First-principles data

Compound  Space group  System  Method  Result
orthorhombic Mg₂FeO₄  Cmmm, no. 65  spins parallel  MS-B86bl  electronic DOS in a window of about ±0.4 eV centered on the Fermi energy 0.306 states/eV per atom; spin polarization ratio near the Fermi energy -100 %; maximum atom-resolved spin moment 1.759 μ_B
Pd2AuCuSn4  P312  -  DFT-LDA  electronic DOS in a window of about ±0.4 eV centered on the Fermi energy 0.383 states/eV per atom
orthorhombic Pt₃Ni₂CuAl₆  Cmmm, no. 65  -1.5% biaxial strain in the (001) plane  AM05  electronic DOS in a window of about ±0.4 eV centered on the Fermi energy 0.363 states/eV per atom
Y3Au4As4  Immm  -  HSE  electronic DOS in a window of about ±0.4 eV centered on the Fermi energy 0.331 states/eV per atom
orthorhombic Y₈C₂BiPb₃  Amm2, no. 38  -  HSE  electronic DOS in a window of about ±0.4 eV centered on the Fermi energy 0.390 states/eV per atom
tetragonal Mn₂Pd₁₂BiSb  I4/mmm, no. 139  spins ferromagnetic  MS0  electronic DOS in a window of about ±0.4 eV centered on the Fermi energy 0.633 states/eV per atom; spin polarization ratio near the Fermi energy -4.80 %; maximum atom-resolved spin moment 4.231 μ_B
rhombohedral InGa₆Sb₅As₂  R3m, no. 160  -1.5% biaxial strain in the (0001) plane  GGA-PBEsol  electronic DOS in a window of about ±0.4 eV centered on the Fermi energy 0.045 states/eV per atom; strain energy 5.063 meV atom⁻¹; mean in-plane stress σ∥ (positive = tensile) -1.917 GPa
hexagonal TiCu₃Al₂  P6₃/mmc, no. 194  -  AM05  electronic DOS in a window of about ±0.4 eV centered on the Fermi energy 0.461 states/eV per atom
monoclinic PtIrNiSi₃  Pm, no. 6  -  HISS  electronic DOS in a window of about ±0.4 eV centered on the Fermi energy 0.130 states/eV per atom
hexagonal TiNb₂AlC₂  P6₃/mmc, no. 194  +3.38% shear strain between [1-100] and [0001]  r²SCAN  electronic DOS in a window of about ±0.4 eV centered on the Fermi energy 0.288 states/eV per atom; strain energy 7.205 meV atom⁻¹; shear stress 5.211 GPa
rhombohedral Zr₂IrCo  R3̄m, no. 166  +1.5% shear strain between [110] and [001]  r²SCAN  electronic DOS in a window of about ±0.4 eV centered on the Fermi energy 0.492 states/eV per atom; maximum atom-resolved spin moment 1.602 μ_B
orthorhombic Ru₆Al₅P  Immm, no. 71  -  MS-PBEl  electronic DOS in a window of about ±0.4 eV centered on the Fermi energy 0.573 states/eV per atom